r2SCAN+D3(BJ) run on Sn3S4Se2 [P3m1], Sb substituting for Se (site 1 of 2), 25% Sb finished: a = 3.700 angstrom, unit-cell edge length c = 18.52 angstrom, average distance from the dopant site to its 3 nearest neighbors = 3.045 angstrom, ΔV_atom/V_atom = 1.357 %
PBEsol+DMFT run on Fe4RhPd4 [I4/mmm] finished: largest screened d-shell local moment in the paramagnetic phase = 2.770 μ_B, largest instantaneous d-electron local moment = 2.928 μ_B
MACE-MPA-0 (machine-learned potential) run on TiRh3In2 [Cmmm] finished: cell volume per atom = 16 Å³/atom
HSE03 run on MgNb2Ir3 (110) surface [P4/mmm], 6.2 Å film finished: electron work function = 4.4 eV
hybrid DFT (HSE06) run on Sr2CdPAs [Cmc21], (110) surface, 12.6 Å film finished: calculated direct gap E_g,dir = 1.132 eV
CAM-B3LYP run on Cd5HgTe6 [P31m] finished: calculated band gap = 3.6 eV
DFT (PBEsol) run on CuFeSb [R3m] finished: cell volume per atom = 16 Å³/atom
hybrid DFT (HSE06) run on ZrIrGa5 [P4/mmm] finished: electronic density of states near the Fermi level (within about 0.4 eV) = 0.299 states/eV per atom
WC run on Ti3MoSi4 (110) surface [Cmc21], 11.7 Å film finished: electronic density of states near the Fermi level (within about 0.2 eV) = 0.682 states/eV per atom
B1WC run on CuAgB2C8N8 [F-43m] finished: absorption edge at α = 10 μm⁻¹ = 4.697 eV, reflectance at 589 nm = 6.668 %, real part of the complex refractive index at 589 nm = 1.696, extinction coefficient at 589 nm = 0.000, real part of the complex refractive index at 193 nm = 1.560, extinction coefficient at 193 nm = 0.751
DFT (r2SCAN) run on MgAg2In (110) surface [Fm-3m], 4.7 Å film finished: mean nearest-neighbour distance = 2.883 angstrom, separation of the film's two opposite outermost atomic planes = 2.522 angstrom, minimum nearest-neighbour distance = 2.875 angstrom
HISS run on Nb3Ru4Al (110) surface [P4/mmm], 10.8 Å film finished: electron work function = 4.6 eV
MACE-MPA-0 (machine-learned potential) run on Mg2CuNiGe2 (010) surface [Ibam], 18.5 Å film finished: surface formation energy = 0.7 J m-2
rVV10 run on Ga2TeS [C2/m] finished: ΔH_f = -0.5 eV atom⁻¹
SevenNet-l3i5 (machine-learned potential) run on LiBa2CuP2 [P-6m2], (11-20) surface, 4.3 Å film finished: surface formation energy = 0.5 J m-2
DFT (r2SCAN) run on PdCu3 (0001) surface [P63/mmc], 8.4 Å film finished: surface formation energy = 1.5 J m-2
WC run on RuFeRhGa [F-43m], (110) surface, 4.2 Å film finished: electron work function = 4.7 eV
HSE12s run on LaNiCuGa (11-20) surface [R3m], 10.5 Å film finished: electronic density of states near the Fermi level (within about 0.2 eV) = 0.666 states/eV per atom
DFT (r2SCAN) run on LaNbPO (100) surface [P4/nmm], 8.0 Å film finished: electron work function = 3.5 eV
optB88-vdW run on Ta4WRu3 [I4/mmm], neutral W vacancy, 32-atom cell, from the pure elements (remark: doubtful: it includes the strain energy of another functional's geometry) finished: defect formation energy = 1.5 eV
DFT (LDA) run on Ga7P5Sb2 [Cm], zinc-on-gallium substitution (site 3 of 7), 1 in 21 (remark: doubtful) finished: total spin moment per cell = 0.000 μ_B, largest local spin magnetic moment μ_spin = 0.000 μ_B
HISS run on CuGe3As4 [Pmn21] finished: electronic density of states near the Fermi level (within about 0.4 eV) = 0.133 states/eV per atom
PET-OMat-S (machine-learned potential) run on Zr2PtSi2Ge [Pmn21], (100) surface, 8.1 Å film finished: surface formation energy = 1.4 J m-2
DFT (LDA) run on InSn2 (001) surface [I4/mmm], 14.7 Å film finished: calculated band gap = 0.0 eV